First-principles data

Task: estimate the r2SCAN result for 4H-SiC, doped with 10^17.5 cm⁻³ Al, grown at 1500 °C with anion share 1.
Answer: log10 of the holes per cm³ 17.09 and supersaturation -1.48 eV